NaCl-type scandium monoselenide, -1% biaxial strain in the (001) plane
functional: LDA
remark: without LO-TO splitting
ω_max(Γ): 273 cm⁻¹